NH2/monolayer MoS2, freestanding, coverage 0.72 per nm², intact by r2SCAN+rVV10 → shortest non-bonded adsorbate N to surface S distance 2.84 Å, largest adsorption-induced change in N-H bond length 0.001 Å